Computed values

Crystal, Space group, System, Method, Remark, Result
parallel-stacked bilayer WSe₂ along the AbA BcB → AbA CaC sliding path, -, "-4% in-plane biaxial strain, sites labeled bottom to top, uppercase for anions and lowercase for cations", optB86b-vdW, not checked against measurements; sensitive to the choice of valence shells, interlayer BE 25.34 meV Å⁻²; sliding barrier ΔE 13.04 meV per unit cell; sliding energy barrier per unit area 1.503 meV Å⁻²; critical shear stress for interlayer sliding 416 MPa
"initially bare Si0.5Ge0.5(100), with buckled dimers (p(2×2)), after adsorbing 4.9 Br per nm²", -, "removal of one surface atom as SiBr(g), 1.23 nm^2 surface supercell", rev-vdW-DF2//r²SCAN+rVV10, not checked against measurements; an upper bound; one random arrangement of the alloy, "removal energy at the easiest site found, with any ligands taken from the surface 4.29 eV"
clean Mo(110) surface, -, "reaction CH3S* → CH3* + S* at a full inhibitor layer of methanethiol (bound by MeSH → CH3S* + ½ H2; 7.8 per nm²), simulation cell cross-section 1.54 nm²", transition-state theory on rev-vdW-DF2//r²SCAN+rVV10, r2SCAN+rVV10 missed its lab check on layers' densities and losses; the products may lie far above their lowest places, log10 of the reverse rate constant in s⁻¹ at 250 °C 5.4
gas-phase reaction InEt → InH + C2H4, -, -, r²SCAN-D4//PBE0-D3(BJ), not checked against measurements, reaction enthalpy at 298 K 107.4 kJ mol⁻¹
breaking of the silicon-silicon bond in Si(OH)F₂-SiH₃ (a molecular model of silicon) by the OH⁻ ion in water, -, "1 M etchant, 3 more waters treated explicitly, associative channel", ωB97M-V/SMD//B3LYP-D4, this method missed its lab check; the change with temperature is unreliable, largest free energy barrier at 80 °C measured from the reactants or any preceding minimum 52.3 kJ mol⁻¹; log10 of the reaction rate per bond in 1/s from the Eyring equation at 80 °C with 1 M etchant 5.1
conversion of ScBr₃* + Al* to ScBr₂* + AlBr* over Al₃Sc(111) with a mixed Al–Sc termination, -, -, harmonic transition-state theory on optB88-vdW//rev-vdW-DF2, the same calculation in rev-vdW-DF2 missed its lab check on barriers, "base-10 logarithm of the per-site forward rate constant in s⁻¹ at 200 °C and unit coverages 2.1; base-10 logarithm of the per-site forward rate constant in s⁻¹ at 300 °C and unit coverages 3.9; base-10 logarithm of the per-site forward rate constant in s⁻¹ at 400 °C and unit coverages 5.2; log10 of the reverse rate constant in s⁻¹ at 300 °C, per site at unit coverages 11.2"
"fluorinated monoclinic ZrO2(-111), with 18.0 F per nm²", -, "etch step *ZrF5 + HCl(g) → *ZrF5-Cl + H (on 1 O) (HCl splitting its H-Cl bond), supercell cross-section 1.33 nm²", r²SCAN+rVV10, "not checked against measurements; a lower path may exist; a surface atom is also pulled from its site; other bonds change too; the product isn't quite the equation's; the surface is metastable, as it has a lower form", reverse activation energy 0.26 eV
the reaction CCHCH2CCCH2CH2CHO* + O* → CCHCH2CCCH2CH2CO* + OH* on Ru(0001), -, -, harmonic transition-state theory on optB88-vdW//rev-vdW-DF2, "the same calculation in rev-vdW-DF2 missed its lab check on barriers; a lower path, on which other bonds change too, may exist", "base-10 logarithm of the per-site forward rate constant in s⁻¹ at 200 °C and unit coverages -3.8; base-10 logarithm of the per-site forward rate constant in s⁻¹ at 300 °C and unit coverages -0.8; base-10 logarithm of the per-site forward rate constant in s⁻¹ at 400 °C and unit coverages 1.3; log10 of the reverse rate constant in s⁻¹ at 300 °C, per site at unit coverages 0.4"
rock-salt TiN, Fm-3m, "Pt on Ti's site next to a vacancy of Ti, in the lowest form on its migration path", DFT (r2SCAN), not checked against measurements, "P_min, lowest principal value of the elastic dipole tensor P_ij (P > 0 for expansion) 7.4 eV; median of the three elastic dipole tensor eigenvalues (positive when the crystal tends to expand) 10.0 eV; maximum eigenvalue of the elastic dipole tensor P_ij (positive = expansive) 13.0 eV"
amorphous SiO₂ bearing 4.1 OH groups per square nanometer, -, "W atom (in a molecule with no bond to the surface; bonded to 6 C) of intact adsorbed W(CO)6, θ = 0.69 nm⁻²", r²SCAN+rVV10, "one small patch, and a learned potential made the glass; the surface is metastable, as it has a lower form", d_min(W–C) 2.00 Å; longest W–C bond length 2.08 Å; vertical distance above the highest heavy atom of the adsorbate-free surface 0.7 Å
underdense amorphous InGaZnO₄ of density 5.53 g/cm³, -, defect-free, r²SCAN with semicore states, such values missed their lab check; a learned potential made the glass, mean size of the quadrupole coupling C_Q of ⁶⁷Zn (highest of 8 quenched samples) 27.6 MHz; scatter (1σ) of the mean size of the quadrupole coupling C_Q of ⁶⁷Zn (over 8 quenched samples) 1.8 MHz; mean size of the quadrupole coupling C_Q of ⁷¹Ga (mean over 8 quenched samples) 17.7 MHz; mean size of the quadrupole coupling C_Q of ⁷¹Ga (lowest of 8 quenched samples) 15.8 MHz; mean size of the quadrupole coupling C_Q of ⁷¹Ga (highest of 8 quenched samples) 19.1 MHz; scatter (1σ) of the mean size of the quadrupole coupling C_Q of ⁷¹Ga (over 8 quenched samples) 1.1 MHz
the gas-phase silylation MoF6 + SiHCl3 → Mo(SiCl3)F5 + HF, -, -, ωB97M-V//ωB97X-D3(BJ), not checked against measurements, enthalpy of reaction at 298 K 80.7 kJ mol⁻¹; Gibbs free energy of reaction at 100 °C and 1 bar 83.4 kJ mol⁻¹; Gibbs free energy of reaction at 200 °C and 1 bar 84.8 kJ mol⁻¹; Gibbs free energy of reaction at 300 °C and 1 bar 86.2 kJ mol⁻¹; Gibbs free energy of reaction at 400 °C and 1 bar 87.6 kJ mol⁻¹
individual germanium atom adsorbed on Si(111) whose outermost atoms are each terminated by one hydrogen atom, -, -, transition-state theory on rev-vdW-DF2, "the same calculation in r2SCAN+rVV10 missed its lab check on barriers; it has partly or wholly broken a bond of the surface; the prefactor is assumed, and may be tenfold off", "surface-diffusion hop rate per path, lowest-barrier direction, 25 °C 8.1e-05 s⁻¹; surface-diffusion hop rate per path, lowest-barrier direction, 100 °C 0.25 s⁻¹; surface-diffusion hop rate per path, lowest-barrier direction, 250 °C 2600 s⁻¹; surface-diffusion hop rate per path, lowest-barrier direction, 400 °C 470000 s⁻¹"
clean Pt(111) surface, -, "reaction [C4H9S]* + Hf(NMe2)4 → NMe2* + [C4H9S]Hf(NMe2)3 (Hf(NMe2)4 = tetrakis(dimethylamido)hafnium) at a full inhibitor layer of butanethiol (bound by BuSH → C4H9S* + ½ H2; 5.4 per nm²), lateral cell area 1.67 nm², under 10 Pa of gas", transition-state theory on r²SCAN+rVV10, "not checked against measurements; a surface atom is drawn up, over an unknown barrier; an inhibitor lifts off the surface, over an unknown barrier; from a constrained structure, not a true saddle; the final products' energy is unknown; with estimated vibrations", "log10 of the net rate per site in s⁻¹ at 150 °C, ignoring competing reactions -39.3; log10 of the net rate per site in s⁻¹ at 250 °C, ignoring competing reactions -33.0; log10 of the net rate per site in s⁻¹ at 350 °C, ignoring competing reactions -28.6"
the gas-phase dissociative ionization e⁻ + CF → C + F⁺ + 2 e⁻, -, -, CCSD(T)//ωB97X-D3(BJ), not checked against measurements, minimum energy thermochemically required for the reaction at 0 K 22.93 eV
amorphous HfO2 with 6.7 OH per nm², -, "surface Hf atom (bonded to 6 O, and to N of the adsorbate; 1.4 Å below the adsorbate-free surface's top heavy atom) beside intact adsorbed Hf(NMe2)4, coverage 0.84 per nm²", r²SCAN ΔSCF on r²SCAN+rVV10 geometries, "its lab check passed, but had no case like this; one small patch, and a learned potential made the glass; its calibration, in a metal, may not carry over; at best metastable, as a reacted form is lower; a bond of the surface opens; less sure for a transition metal in a compound", hafnium 4f7/2 ionisation energy referred to the adsorbate-free surface's vacuum level after calibration against a single measured line 21.09 eV
one Li atom on a free-standing 1H-MoSe₂ sheet missing one complete MoSe_6 trigonal prism, -, "adsorption geometry, 74-atom sheet under periodic boundary conditions", HSE06+rVV10 on r²SCAN+rVV10 geometries, -, HOMO energy relative to the vacuum level on the atom's side -5.62 eV; E_LUMO vs. vacuum level on the side with the atom -5.16 eV
Ru substituting for Al at the Σ5 (310)[001] symmetric tilt grain boundary in θ-CuAl₂, -, "on an Al site at a distance of 2.3 Å from the grain boundary plane, 1 solute atom per 0.91 nm² of boundary", DFT (r2SCAN), not checked against measurements, segregation energy relative to a substitutional site in bulk CuAl₂ (negative = favorable segregation) -0.41 eV
gas-phase ion-pair formation e⁻ + SnMe2I2 → SnMeI2⁻ + CH3⁺ + e⁻, -, -, B2GP-PLYP-D3(BJ)//ωB97X-D3(BJ), not checked against measurements, minimum energy thermochemically required for the reaction at 0 K 9.28 eV
"rearranged form of amorphous Si3N4 with NH2 and NH, after replacing 1.7 NH2 per nm² by F", -, "reaction NH2(surface) + HF(g) → F(surface) + NH3(g), 1.16 nm² cell", r²SCAN+rVV10, not checked against measurements; its edge-sharing tetrahedra may be unusually reactive; one patch of a glass that a learned potential made, mean reaction energy between zero coverage and this coverage -1.04 eV; mean reaction energy between 0.9 nm⁻² and this coverage -0.98 eV
gas-phase Ni(CO)₂(NH₃) fragmentation yielding Ni(CO)(NH₃) and CO, -, -, B2GP-PLYP-D3(BJ)//ωB97X-D3(BJ), not checked against measurements, BDE(0 K) 1.39 eV
gas-phase dissociative ionization e⁻ + InCpMe2 → InCpMe + CH3⁺ + 2 e⁻, -, -, B2GP-PLYP-D3(BJ)//ωB97X-D3(BJ), not checked against measurements, minimum energy thermochemically required for the reaction at 0 K 12.22 eV
"SiFI₃ adsorbate on CoSi₂(111), Si-terminated", -, -, optB88-vdW//rev-vdW-DF2, the same calculation in rev-vdW-DF2 missed its lab check on binding energies, harmonic free energy of adsorption at 10 Pa and 200 °C 0.56 eV; harmonic free energy of adsorption at 10 Pa and 300 °C 0.83 eV; harmonic free energy of adsorption at 10 Pa and 400 °C 1.10 eV
orthorhombic TiSi₂ (titanium disilicide), "Fddd, orthorhombic", "Pd diffusion via vacancies, substitutional on the Si site, paired with a Si vacancy, a < b < c setting, chemical potentials limited by the elemental phases or spontaneous vacancy formation, competing compounds neglected", optB86b-vdW on r²SCAN geometries, the same calculation in r2SCAN missed its lab check; an upper bound; diffusion in real samples may be far faster, Q with thermal equilibrium vacancies (Ti-rich limit) 2.06 eV; Q with thermal equilibrium vacancies (Si-rich limit) 2.88 eV